Calculated properties

tetragonal As1 Li7 Se2 in I4/mmm, start: r²SCAN; GW (G0W0@r2SCAN); calculated E_g: 2.72 eV
monoclinic Be2 O12 Ti5 in P2/m; r2SCAN+U; calculated E_g: 2.55 eV
Ba2Mn3Sb2Te2 in P-4m2; HSE06; calculated E_g: 1.07 eV
orthorhombic Br2 Hf1 N2 Ti1 in Pmmn; HSE06; calculated E_g: 0.92 eV